{"formula": "amorphous GaZnO_x (Ga/Zn = 1/1)", "case": "O atom (bonded to 1 Ga and 2 Zn; 3.24 Å from the defect) at an O vacancy (charge +2; the missing O was bonded to 2 Ga and 1 Zn; nearest metals Ga at 2.0 Å, Ga at 2.1 Å, Zn at 2.1 Å, Ga at 2.2 Å and Ga at 3.2 Å)", "xc": "DFT-r2SCAN", "remark": "not checked against measurements; a learned potential made the glass; includes a lasting rearrangement of the glass; without the cell's charged background, about 0.2 eV higher per unit of positive charge; with the core hole its sign may differ", "initial-state O 1s core-level binding energy shift relative to the O average in the defect-free film [eV]": -0.40, "change in the atom's initial-state O 1s binding energy on introducing the defect [eV]": -0.05}
{"formula": "a-InGaZnO (In:Ga:Zn = 10:1:1)", "case": "O atom (bonded to 4 In; 2.94 Å from the defect) at an O vacancy holding one H (charge +1; as H on metal; the missing O was bonded to 4 In; nearest metals In at 2.0 Å, In at 2.5 Å, In at 2.6 Å, In at 3.4 Å and In at 4.2 Å)", "xc": "DFT-r2SCAN", "remark": "not checked against measurements; a learned potential made the glass; without the cell's charged background, about 0.2 eV higher per unit of positive charge; with the core hole its sign may differ", "initial-state O 1s core-level binding energy shift relative to the O average in the defect-free film [eV]": 0.17, "change in the atom's initial-state O 1s binding energy on introducing the defect [eV]": -0.08}
{"formula": "a-InGaZnO (In:Ga:Zn = 4:1:1)", "case": "O atom (bonded to 3 In and 1 Zn; to 3 In without the defect; 2.84 Å from the defect) at an O vacancy with one H 4.1 Å away (charge -1; as H on metal; the missing O was bonded to 3 In and 1 Ga; the metals nearest to the vacant site are In at 1.6 Å, In at 1.7 Å, In at 2.5 Å, In at 3.3 Å and In at 3.4 Å)", "xc": "DFT-r2SCAN", "remark": "not checked against measurements; a learned potential made the glass; it may ionize in a larger cell; metals trap two of the electrons, and in HSE06 such forms are almost never as stable as charge +1; without the cell's charged background, about 0.2 eV higher per unit of positive charge; with the core hole its sign may differ", "initial-state O 1s core-level binding energy shift relative to the O average in the defect-free film [eV]": -0.31, "change in the atom's initial-state O 1s binding energy on introducing the defect [eV]": 0.38}
{"formula": "amorphous GaZnO_x (Ga/Zn = 2/1)", "case": "O atom (bonded to 2 Ga and 1 Zn; 3.27 Å from the defect) at an O vacancy (charge 0; the missing O was bonded to 2 Ga and 1 Zn; nearest metals Ga at 1.5 Å, Ga at 1.6 Å, Zn at 2.4 Å, Zn at 3.1 Å and Ga at 3.2 Å)", "xc": "DFT-r2SCAN", "remark": "not checked against measurements; a learned potential made the glass; with the core hole its sign may differ", "initial-state O 1s core-level binding energy shift relative to the O average in the defect-free film [eV]": -0.09, "change in the atom's initial-state O 1s binding energy on introducing the defect [eV]": -0.04}
{"formula": "amorphous GaZnO_x (Ga/Zn = 5/1)", "case": "O atom (bonded to 2 Ga; 1.71 Å from the defect) at interstitial H (charge +1; as a hydroxyl; nearest metals Ga at 2.3 Å, Ga at 2.3 Å, Ga at 2.5 Å, Ga at 3.3 Å and Ga at 3.3 Å)", "xc": "DFT-r2SCAN", "remark": "not checked against measurements; a learned potential made the glass; without the cell's charged background, about 0.2 eV higher per unit of positive charge; with the core hole its sign may differ", "initial-state O 1s core-level binding energy shift relative to the O average in the defect-free film [eV]": -0.25, "change in the atom's initial-state O 1s binding energy on introducing the defect [eV]": 0.33}
{"formula": "amorphous In-Ga oxide (In:Ga = 2:1)", "case": "O atom (bonded to 4 In; 3.27 Å from the defect) at interstitial H (charge +1; as a hydroxyl; nearest metals In at 2.5 Å, Ga at 2.6 Å, In at 2.6 Å, Ga at 2.8 Å and In at 2.8 Å)", "xc": "DFT-r2SCAN", "remark": "not checked against measurements; a learned potential made the glass; without the cell's charged background, about 0.2 eV higher per unit of positive charge; with the core hole its sign may differ", "initial-state O 1s core-level binding energy shift relative to the O average in the defect-free film [eV]": -0.14, "change in the atom's initial-state O 1s binding energy on introducing the defect [eV]": 0.01}
{"formula": "a-InGaZnO (In:Ga:Zn = 3:1:1)", "case": "O atom (bonded to 3 In and 1 Zn; 3.18 Å from the defect) at an O vacancy (charge 0; the missing O was bonded to 2 In and 2 Zn; nearest metals Zn at 1.4 Å, Zn at 1.5 Å, In at 2.4 Å, In at 2.6 Å and Zn at 3.6 Å)", "xc": "DFT-r2SCAN", "remark": "not checked against measurements; a learned potential made the glass; with the core hole its sign may differ", "initial-state O 1s core-level binding energy shift relative to the O average in the defect-free film [eV]": -0.17, "change in the atom's initial-state O 1s binding energy on introducing the defect [eV]": -0.06}
{"formula": "amorphous InGaO_x (In/Ga = 1/1)", "case": "O atom (bonded to 2 In and 1 Ga; 2.58 Å from the defect) at an O vacancy with one H 2.1 Å away (charge -1; as H on metal; the missing O was bonded to 1 In and 2 Ga; the metals nearest to the vacant site are Ga at 1.4 Å, In at 1.7 Å, Ga at 2.5 Å, Ga at 3.4 Å and Ga at 3.4 Å)", "xc": "DFT-r2SCAN", "remark": "not checked against measurements; a learned potential made the glass; the structure isn't a minimum in HSE06; metals trap two of the electrons, and in HSE06 such forms are almost never as stable as charge +1; without the cell's charged background, about 0.2 eV higher per unit of positive charge; with the core hole its sign may differ", "initial-state O 1s core-level binding energy shift relative to the O average in the defect-free film [eV]": 0.23, "change in the atom's initial-state O 1s binding energy on introducing the defect [eV]": 0.22}
{"formula": "amorphous InZnO_x (In/Zn = 2/1)", "case": "O atom (bonded to 4 In; 3.10 Å from the defect) at interstitial H (charge -1; as H on metal; nearest metals In at 1.8 Å, In at 2.1 Å, In at 2.4 Å, Zn at 3.0 Å and Zn at 3.1 Å)", "xc": "DFT-r2SCAN", "remark": "not checked against measurements; a learned potential made the glass; usually not the lowest form at this charge; without the cell's charged background, about 0.2 eV higher per unit of positive charge; with the core hole its sign may differ", "initial-state O 1s core-level binding energy shift relative to the O average in the defect-free film [eV]": -0.80, "change in the atom's initial-state O 1s binding energy on introducing the defect [eV]": 0.08}
{"formula": "amorphous InZnO_x (In/Zn = 1/5)", "case": "O atom (bonded to 4 Zn; 3.35 Å from the defect) at an O vacancy (charge 0; the missing O was bonded to 1 In and 3 Zn; nearest metals Zn at 1.7 Å, Zn at 1.9 Å, Zn at 2.0 Å, In at 2.6 Å and Zn at 3.1 Å)", "xc": "DFT-r2SCAN", "remark": "not checked against measurements; a learned potential made the glass; it may ionize in a larger cell; with the core hole its sign may differ", "initial-state O 1s core-level binding energy shift relative to the O average in the defect-free film [eV]": -0.22, "change in the atom's initial-state O 1s binding energy on introducing the defect [eV]": -0.17}
{"formula": "amorphous InZnO_x (In/Zn = 1/3)", "case": "O atom (bonded to 1 In and 3 Zn; 3.25 Å from the defect) at an O vacancy (charge +2; the missing O was bonded to 1 In and 3 Zn; nearest metals Zn at 2.3 Å, Zn at 2.3 Å, Zn at 2.5 Å, In at 2.5 Å and Zn at 3.1 Å)", "xc": "DFT-r2SCAN", "remark": "not checked against measurements; a learned potential made the glass; includes a lasting rearrangement of the glass; without the cell's charged background, about 0.2 eV higher per unit of positive charge; with the core hole its sign may differ", "initial-state O 1s core-level binding energy shift relative to the O average in the defect-free film [eV]": -0.02, "change in the atom's initial-state O 1s binding energy on introducing the defect [eV]": 0.02}
{"formula": "glassy Ga2O3", "case": "O atom (bonded to 4 Ga; 2.88 Å from the defect) at interstitial H (charge -1; as a hydroxyl; nearest metals Ga at 2.5 Å, Ga at 2.5 Å, Ga at 2.7 Å, Ga at 2.9 Å and Ga at 3.1 Å)", "xc": "DFT-r2SCAN", "remark": "not checked against measurements; a learned potential made the glass; metals trap two of the electrons; without the cell's charged background, about 0.2 eV higher per unit of positive charge; with the core hole its sign may differ", "initial-state O 1s core-level binding energy shift relative to the O average in the defect-free film [eV]": 0.14, "change in the atom's initial-state O 1s binding energy on introducing the defect [eV]": 0.73}
{"formula": "a-InGaZnO (In:Ga:Zn = 1:3:6)", "case": "O atom (bonded to 1 In, 1 Ga and 1 Zn; 2.82 Å from the defect) at an O vacancy holding one H (charge -1; as H on metal; the missing O was bonded to 1 In, 1 Ga and 2 Zn; nearest metals Zn at 1.9 Å, Zn at 2.0 Å, Ga at 2.0 Å, In at 2.2 Å and Zn at 2.8 Å)", "xc": "DFT-r2SCAN", "remark": "not checked against measurements; a learned potential made the glass; it may ionize in a larger cell; metals trap two of the electrons, and in HSE06 such forms are almost never as stable as charge +1; without the cell's charged background, about 0.2 eV higher per unit of positive charge; with the core hole its sign may differ", "initial-state O 1s core-level binding energy shift relative to the O average in the defect-free film [eV]": -0.16, "change in the atom's initial-state O 1s binding energy on introducing the defect [eV]": -0.01}
{"formula": "a-InGaZnO (In:Ga:Zn = 1:1:2)", "case": "O atom (neighbours Ga at 1.84 Å (which has 3 O), In at 2.09 Å (5 O), Zn at 2.16 Å (4 O), In at 2.39 Å (7 O); 2.54 Å from the defect) at an O vacancy holding one H (charge -1; as H on metal; the missing O was bonded to 1 In, 1 Ga and 1 Zn; nearest metals Ga at 1.7 Å, In at 2.2 Å, Zn at 2.4 Å, Zn at 3.1 Å and Zn at 3.2 Å)", "xc": "DFT-r2SCAN", "remark": "not checked against measurements; a learned potential made the glass; it may ionize in a larger cell; metals trap two of the electrons, and in HSE06 such forms are almost never as stable as charge +1; without the cell's charged background, about 0.2 eV higher per unit of positive charge; with the core hole its sign may differ", "initial-state O 1s core-level binding energy shift relative to the O average in the defect-free film [eV]": -0.39, "change in the atom's initial-state O 1s binding energy on introducing the defect [eV]": 0.33}
{"formula": "amorphous GaZnO_x (Ga/Zn = 1/2)", "case": "O atom (bonded to 2 Ga and 2 Zn; 3.19 Å from the defect) at interstitial H (charge +1; as a hydroxyl; nearest metals Zn at 2.4 Å, Zn at 2.5 Å, Zn at 2.6 Å, Zn at 3.2 Å and Zn at 3.2 Å)", "xc": "DFT-r2SCAN", "remark": "not checked against measurements; a learned potential made the glass; without the cell's charged background, about 0.2 eV higher per unit of positive charge; with the core hole its sign may differ", "initial-state O 1s core-level binding energy shift relative to the O average in the defect-free film [eV]": 0.20, "change in the atom's initial-state O 1s binding energy on introducing the defect [eV]": -0.30}
{"formula": "amorphous In-Ga oxide (In:Ga = 1:5)", "case": "O atom (bonded to 1 In and 2 Ga; 3.87 Å from the defect) at an O vacancy with two H 4.0 and 5.8 Å away (charge +2; as one H on metal and a hydroxyl; the missing O was bonded to 3 Ga; the metals nearest to the vacant site are Ga at 2.1 Å, Ga at 2.2 Å, Ga at 2.6 Å, Ga at 2.8 Å and Ga at 3.0 Å)", "xc": "DFT-r2SCAN", "remark": "not checked against measurements; a learned potential made the glass; includes a lasting rearrangement of the glass; without the cell's charged background, about 0.2 eV higher per unit of positive charge; with the core hole its sign may differ", "initial-state O 1s core-level binding energy shift relative to the O average in the defect-free film [eV]": 0.24, "change in the atom's initial-state O 1s binding energy on introducing the defect [eV]": -0.14}